initially clean Cu(100) after adsorption of 3.9 Cl atoms per nm², 1.01 nm² cell | r2SCAN+rVV10 (remark: from a provisional projection) | average back-bond ICOHP to Cu before surface modification (bonds that stay intact, surface Cu that receives 1 added Cl): -0.91 eV | ⟨ICOHP⟩ of intact Cu–Cu backbonds, after modification, surface Cu with 1 added Cl: -0.86 eV